Computed values

| Formula | Space group | Method | net spin moment [μB per atom] |
|---|---|---|---|
| V₄Ru₅Ga | P4/mmm | r²SCAN | 0.2 |